Nitrogen incorporated on the oxygen sublattice in O3W [Pbcn, #60] (Wyckoff position 8d at (0.22, 0.49, 0.01)) was studied in HSE06, where its (-/+) defect level above the top of the valence band equals 1.66 eV and its (-/+) defect level below the bottom of the conduction band equals 1.22 eV.

A silicon interstitial in α-CaN2Si was studied in DD-RSH-CAM, where its (2+/4+) defect level above the top of the valence band equals 2.18 eV, its (2+/4+) defect level below the bottom of the conduction band equals 3.28 eV, its (0/2+) defect level above the top of the valence band equals 2.96 eV, its (0/2+) defect level below the bottom of the conduction band equals 2.50 eV, its (-/0) defect level above the top of the valence band equals 3.09 eV and its (-/0) defect level below the bottom of the conduction band equals 2.36 eV.

Within HSE06, selenium incorporated on the bromine sublattice in BrNTh [P4/nmm, #129] (remark: further charges may be stable) is found to have a (-/0) defect level above the top of the valence band of 0.70 eV and a (-/0) defect level below the bottom of the conduction band of 2.92 eV.

An oxygen vacancy in AgO4PZn [P2_1, #4] (2a site at (0.23, 0.17, 0.68)) was studied in r2SCAN with HSE06 band edges (remark: further charges may be stable), where its (0/2+) defect level above the top of the valence band equals 1.49 eV and its (0/2+) defect level below the bottom of the conduction band equals 2.41 eV.

Within r2SCAN+rVV10 with HSE06 band edges, an arsenic vacancy in As4CdIn4Se [R3m, #160] (3a site at (0, 0, 0.05)) (remark: further charges may be stable) is found to have a (+/3+) defect level above the top of the valence band of 0.01 eV, a (+/3+) defect level below the bottom of the conduction band of 0.42 eV, a (0/+) defect level above the top of the valence band of 0.43 eV and a (0/+) defect level below the bottom of the conduction band of 0.01 eV.

Within PBE0, a defect pair of yttrium incorporated on the hafnium sublattice and phosphorus incorporated on the silicon sublattice in HfO4Si [I4_1/amd, #141] is found to have a (0/+) defect level above the top of the valence band of 0.39 eV and a (2-/0) defect level above the top of the valence band of 6.37 eV.

Se vacancy in SrTeSe3 [Pnma] (site 4c at 0.47 0.25 0.12) was studied in r2SCAN+rVV10 with HSE06 band edges (remark: further charges may be stable), where its (0/2+) defect level above the top of the valence band equals 0.16 eV and its (0/2+) defect level below the bottom of the conduction band equals 0.18 eV.

Within r2SCAN with HSE06 band edges, lanthanum incorporated on the barium sublattice in BaF2O5TeW [P2_1/c, #14] (remark: further charges may be stable) is found to have a (0/+) defect level above the top of the valence band of 3.26 eV and a (0/+) defect level below the bottom of the conduction band of 1.28 eV.

Within r2SCAN with HSE06 band edges, a gallium interstitial in Ga5O12Sc3 [Ia-3d, #230] (remark: further charges may be stable) is found to have a (+/3+) defect level above the top of the valence band of 3.89 eV and a (+/3+) defect level below the bottom of the conduction band of 1.56 eV.

Within r2SCAN with HSE06 band edges, an aluminum interstitial in Al2As4Ca3 [C2/c, #15] is found to have a (-/0) defect level above the top of the valence band of 1.28 eV and a (-/0) defect level below the bottom of the conduction band of 0.45 eV.

Within HSE06, bromine incorporated on the tellurium sublattice in GaLaTe2 [P2_1/m, #11] (2e Wyckoff site, (x, y, z) = (0.7, 0.25, 0.42)) is found to have a (0/+) defect level above the top of the valence band of 1.52 eV and a (0/+) defect level below the bottom of the conduction band of 0.00 eV.

A selenium vacancy in ordered W0.5Mo0.5SeS [P-6m2, #187] was studied in r2SCAN+rVV10 with HSE06 band edges, where its (-/0) defect level above the top of the valence band equals 1.24 eV and its (-/0) defect level below the bottom of the conduction band equals 0.02 eV.

Within HSE06, a gallium vacancy in Ga2SeSi [I-42d, #122] is found to have a (-/+) defect level above the top of the valence band of 0.47 eV, a (-/+) defect level below the bottom of the conduction band of 1.29 eV, a (2-/-) defect level above the top of the valence band of 1.59 eV, a (2-/-) defect level below the bottom of the conduction band of 0.16 eV, a (3-/2-) defect level above the top of the valence band of 1.72 eV and a (3-/2-) defect level below the bottom of the conduction band of 0.04 eV.

Within HSE06, interstitial Br in Cs2RbGe2Br7 [C2/m] (remark: further charges may be stable) is found to have a (-/0) defect level above the top of the valence band of 0.00 eV and a (-/0) defect level below the bottom of the conduction band of 1.77 eV.

Within DD-RSH-CAM, a cadmium antisite on the sulfur site in CdMg5S6 [C2/m, #12] (Wyckoff position 4i (0.24, 0, 0.76)) (remark: further charges may be stable) is found to have a (+/2+) defect level above the top of the valence band of 2.78 eV, a (+/2+) defect level below the bottom of the conduction band of 0.90 eV, a (0/+) defect level above the top of the valence band of 3.01 eV, a (0/+) defect level below the bottom of the conduction band of 0.68 eV, a (-/0) defect level above the top of the valence band of 3.29 eV and a (-/0) defect level below the bottom of the conduction band of 0.40 eV.

Interstitial O in YVO4 [Cmcm] was studied in HSE06 (remark: further charges may be stable), where its (+/2+) defect level above the top of the valence band equals 0.80 eV, its (+/2+) defect level below the bottom of the conduction band equals 4.08 eV, its (0/+) defect level above the top of the valence band equals 1.58 eV, its (0/+) defect level below the bottom of the conduction band equals 3.30 eV, its (2-/0) defect level above the top of the valence band equals 3.16 eV and its (2-/0) defect level below the bottom of the conduction band equals 1.72 eV.

Within r2SCAN with HSE06 band edges, interstitial Mg in magnesite (MgCO3) [R-3c] (remark: further charges may be stable) is found to have a (+/2+) defect level above the top of the valence band of 3.26 eV, a (+/2+) defect level below the bottom of the conduction band of 3.91 eV, a (0/+) defect level above the top of the valence band of 4.80 eV and a (0/+) defect level below the bottom of the conduction band of 2.37 eV.

Within r2SCAN+rVV10 with HSE06 band edges, phosphorus incorporated on the selenium sublattice in gamma-InSe (3a site at (0, 0, 0.28)) is found to have a (-/0) defect level above the top of the valence band of 0.05 eV and a (-/0) defect level below the bottom of the conduction band of 1.09 eV.

Within HSE06, C on Si's site next to Ge on Si's site in β-Si3N4 [P63/m] (remark: the host may rearrange around C_Si–Ge_Si(-4); some electrons of C_Si–Ge_Si(-4) may be the host's own; C_Si–Ge_Si(-4) may not be converged) is found to have a (4-/2-) defect level above the top of the valence band of 5.12 eV and a (4-/2-) defect level below the bottom of the conduction band of 0.65 eV.

Within HSE06, carbon incorporated on the oxygen sublattice in MgO3Se [Pnma, #62] (Wyckoff position 8d at (0.18, 0.08, 0.36)) is found to have a (2+/4+) defect level above the top of the valence band of 1.61 eV, a (2+/4+) defect level below the bottom of the conduction band of 4.00 eV, a (+/2+) defect level above the top of the valence band of 1.93 eV, a (+/2+) defect level below the bottom of the conduction band of 3.68 eV, a (2-/-) defect level above the top of the valence band of 2.88 eV and a (2-/-) defect level below the bottom of the conduction band of 2.74 eV.

Within HSE06, Cl on C's site next to P on Si's site in 4H-SiC [P63mc] is found to have a (-/0) defect level above the top of the valence band of 3.12 eV and a (-/0) defect level below the bottom of the conduction band of 0.02 eV.

A nitrogen antisite on the oxygen site in AlNOZn [Pmc2_1, #26] was studied in HSE06, where its (-/0) defect level above the top of the valence band equals 0.88 eV and its (-/0) defect level below the bottom of the conduction band equals 2.57 eV.

In on Ca's site in CaIn2O4 [Fd-3m] was studied in HSE06 (remark: further charges may be stable), where its (0/+) defect level above the top of the valence band equals 3.51 eV and its (0/+) defect level below the bottom of the conduction band equals 0.05 eV.

Within r2SCAN+rVV10 with HSE06 band edges, nitrogen incorporated on the sulfur sublattice in ordered Sb2Se0.75S2.25 [P-1, #2] (Wyckoff position 2i (0.48, 0.81, 0.21)) (remark: further charges may be stable) is found to have a (-/3+) defect level above the top of the valence band of 0.36 eV and a (-/3+) defect level below the bottom of the conduction band of 1.32 eV.